Simulation summary

1. amorphous Ga-Zn-O with Ga:Zn = 5:1, O atom (bonded to 3 Ga; 3.66 Å from the defect) at an O vacancy holding two H (charge 0; as two H on metals; the missing O was bonded to 3 Ga; nearest metals Ga at 1.7 Å, Ga at 1.9 Å, Ga at 2.1 Å, Zn at 2.9 Å and Ga at 3.0 Å): r²SCAN (remark: such values missed their lab check; a learned potential made the glass) ¹⁷O quadrupolar coupling constant C_Q 4.83 MHz, quadrupolar asymmetry parameter η_Q 0.36
2. InGaZnO4 in a low-density amorphous state at 5.24 g/cm³, O atom (bonded to 2 Ga and 1 Zn; 3.34 Å from the defect) at an O vacancy holding one H (charge -1; as H on metal; the missing O was bonded to 2 In and 1 Zn; nearest metals In at 1.5 Å, In at 1.8 Å, Zn at 2.1 Å, Ga at 3.3 Å and Zn at 3.5 Å): r²SCAN (remark: such values missed their lab check; a learned potential made the glass; it may ionize in a larger cell; metals trap two of the electrons, and in HSE06 such forms are almost never as stable as charge +1) ¹⁷O quadrupolar coupling constant C_Q 4.93 MHz, quadrupolar asymmetry parameter η_Q 0.80
3. amorphous Ga-Zn-O with Ga:Zn = 2:1, O atom (bonded to 3 Ga at 1.80 to 2.04 Å), defect-free, quenched sample 6: r²SCAN with semicore states (remark: such values missed their lab check; a learned potential made the glass) ¹⁷O quadrupolar coupling constant C_Q 5.90 MHz
4. amorphous In-Ga-Zn-O (In:Ga:Zn = 2:3:1), O atom (bonded to 1 In and 2 Ga; 3.55 Å from the defect) at interstitial H (charge +1; as a hydroxyl; nearest metals Ga at 2.4 Å, Ga at 2.5 Å, Ga at 2.9 Å, Ga at 2.9 Å and In at 3.4 Å): HSE06 on r²SCAN geometries (remark: such values missed their lab check; a learned potential made the glass) ¹⁷O quadrupolar coupling constant C_Q 4.55 MHz